K₂Na₂ZnP₂ [R3̄m] / r²SCAN / modulus of rigidity: 9 GPa / E-modulus: 25 GPa
Fe6Zn5 [C2/m] / r²SCAN / modulus of rigidity: 50 GPa / E-modulus: 131 GPa
TaTc [Pm-3m] / r²SCAN / modulus of rigidity: 142 GPa / E-modulus: 364 GPa
TlFeO3 [Pnma] / r2SCAN+U / modulus of rigidity: 73 GPa / E-modulus: 192 GPa
Li₂MnGeO₄ [Pmn2₁] / r2SCAN+U / modulus of rigidity: 41 GPa / E-modulus: 106 GPa
TlAl(CO₃)₂ [R3̄] / r²SCAN / modulus of rigidity: 37 GPa / E-modulus: 94 GPa
CuMg₂V₂O₈ [P2₁/c] / r2SCAN+rVV10 / modulus of rigidity: 63 GPa / E-modulus: 160 GPa
Ti₅Ge₄ [Pnma] / r²SCAN / modulus of rigidity: 86.3 GPa / E-modulus: 214 GPa
CaZn₂ [P6₃/mmc] / PBEsol / modulus of rigidity: 35 GPa / E-modulus: 87 GPa
R-MnO₂ / r²SCAN / modulus of rigidity: 87 GPa / E-modulus: 219 GPa
V4Mo2O13 [P1] / r2SCAN+U / modulus of rigidity: 49.2 GPa / E-modulus: 119 GPa
MgZr3O [Cmcm] / r²SCAN / modulus of rigidity: 68 GPa / E-modulus: 168 GPa
SrB₂S₄ [P2₁/c] / r²SCAN / modulus of rigidity: 28 GPa / E-modulus: 71 GPa
CuIn3Sb2Te2 [P-4m2] / r2SCAN+rVV10 / modulus of rigidity: 22 GPa / E-modulus: 56 GPa
ZnBeGe₂N₄ [I4̄2m] / r²SCAN / modulus of rigidity: 130 GPa / E-modulus: 322 GPa
Ba₃Sc₂O₅Te [P4/mmm] / r²SCAN / modulus of rigidity: 48 GPa / E-modulus: 120 GPa
BaScO₃ [Pm3̄m] / r²SCAN / modulus of rigidity: 49 GPa / E-modulus: 131 GPa
TlBiTe₂ [R3̄m] / r2SCAN+rVV10 / modulus of rigidity: 20 GPa / E-modulus: 51 GPa
Mg₃Al₂Se₆ [R3̄m] / r²SCAN / modulus of rigidity: 19 GPa / E-modulus: 48 GPa
CsS₄ [Pbcm] / r2SCAN+rVV10 / modulus of rigidity: 7 GPa / E-modulus: 18 GPa
C₁₆H₁₅N₃ [P1̄] / r2SCAN+D4 / modulus of rigidity: 4 GPa / E-modulus: 10 GPa
ordered MoTe₁.₅Se₀.₅ [P3m1] / r2SCAN+rVV10 / modulus of rigidity: 31 GPa / E-modulus: 75 GPa
Na₃Mn₂SbO₆ [C2/m] / r2SCAN+U / modulus of rigidity: 59 GPa / E-modulus: 148 GPa
CaLaCrVO₆ [Pc] / r2SCAN+U / modulus of rigidity: 97 GPa / E-modulus: 249 GPa